First-principles data

compound, symmetry, case, functional, remark, phonon frequency at 50% thermal conductivity accumulation [THz], MFP below which phonons contribute 50% of the lattice thermal conductivity [nm]
4H-SiC, -, "Mn-on-C substitution, 4H, C(k) site, q = +1, 2 unpaired electrons, off-center Mn resembling an interstitial-vacancy pair, phonon-carrier scattering neglected, defect concentration 1×10²⁰ cm⁻³, T = 300 K, RTA", HSE06 (partly with r2SCAN force constants) + T-matrix and Boltzmann transport, "the same calculation in r2SCAN missed its lab check on dopants that give free carriers; the defect's scattering is probably a little low; leaves out scattering by the defect's spin or reorientation; from a small supercell, whose images affect the defect strongly", 2.4, 2300
β-Si3N4, P6_3/m, "B-on-Si substitution, RTA solution at 300 K, charge-neutral centers with 1 unpaired electron, N_def = 1×10^20 cm^-3", HSE06 (partly with r2SCAN force constants) + T-matrix and Boltzmann transport, the same calculation in r2SCAN missed its lab check; leaves out scattering by the defect's spin or reorientation; this method makes the pure crystal's conductivity far too high, 4.1, 350